silver tin gallium fluoride AgSnGaF$_6$ (space group No. 143), -0.75% equibiaxial strain in (0001) by DFT-HSE06 -> theoretical minimum vertical band gap 5.321 eV
AgBiSiSe$_4$ (space group No. 82) by DFT-HSE06 -> theoretical minimum vertical band gap 1.971 eV, directional harmonic mean hole mass ⟨1/m$_h$*⟩⁻¹ 0.491 m₀
RbLi2AsCl6 (space group R-3) by DFT-HSE06 -> theoretical minimum vertical band gap 4.551 eV, directional harmonic mean hole mass ⟨1/m$_h$*⟩⁻¹ 4.083 m₀
SnSi$_3$O$_8$ (space group No. 5) by DFT-r2SCAN -> theoretical minimum vertical band gap 4.248 eV
cesium thallium zinc antimonide CsTlZn$_2$Sb$_2$ (space group No. 164) by N12-SX -> theoretical minimum vertical band gap 0.768 eV
Ba-Sc-Bi compound Ba$_3$Sc$_2$Bi$_4$ (space group No. 12), -1.5% equibiaxial strain in (100) by GW (G0W0 from PBE) -> theoretical minimum vertical band gap 1.137 eV
calcium indium tin oxide CaIn$_2$SnO$_6$ (space group No. 148) by DFT-HSE06 -> theoretical minimum vertical band gap 3.894 eV
C$_{24}$H$_{20}$ClNO$_2$S$_2$ (space group No. 2) by M08-SO -> theoretical minimum vertical band gap 3.269 eV
zinc indium selenide Zn$_3$In$_2$Se$_6$ (space group No. 146) by DFT-HSE06 -> theoretical minimum vertical band gap 1.907 eV, directional harmonic mean hole mass ⟨1/m$_h$*⟩⁻¹ 0.417 m₀
Zr2TiPtSe8 (space group P2/m), at 1 GPa by HSE06+D3(BJ) (remark: doubtful) -> theoretical minimum vertical band gap 0.445 eV
TlYbO2 (space group R-3m) by SCAN+rVV10 (remark: 4f levels left out) -> theoretical minimum vertical band gap 1.671 eV
beryllium mercury selenide BeHg$_4$Se$_5$ (space group No. 82), -1.6% equibiaxial strain in (100) by DFT-r2SCAN (remark: doubtful: the gap is so narrow that the bands may be crossed or inverted) -> theoretical minimum vertical band gap 0.085 eV